Compound	Space group	Theory	Result
La4GeSb	No. 11	r2SCAN	nearest neighbours (La–Ge) 3.02 Å; nearest neighbours (La–Sb) 3.26 Å
Ni7GaBi2As2	No. 139	r2SCAN	nearest neighbours (Ni–As) 2.30 Å; nearest neighbours (Ni–Ga) 2.50 Å; nearest neighbours (Ni–Ni) 2.50 Å; nearest neighbours (Ni–Bi) 2.64 Å